Formula & System & Method & Remark & Height of the -1/-2 charge-state transition level above the valence band maximum of monoclinic ZrO$_2$ [eV] & (-1/-2) charge transition level below the CBM of monoclinic ZrO$_2$ [eV] & Fermi level above the amorphous SiO$_2$ VBM at which charge states -1 and -2 have equal formation energy [eV] & E$_C$ − E$_t$ (-1/-2, a-SiO$_2$) [eV] \\
\hline
O interstitial (O_i) near the interface, m-ZrO$_2$(001) on a-SiO$_2$ & 3.6 Å into the monoclinic ZrO2 from interface 1, bonded to 1 O + 3 Zr at charge +2, bonded to 3 Zr at charge -2 & HSE06 & one site in one model; a metastable level; includes a wider rearrangement of the stack; the defect moves or rebonds away from this site; its depth differs with its charge; this method missed its lab check & 0.79 & 4.42 & 1.34 & 6.13 \\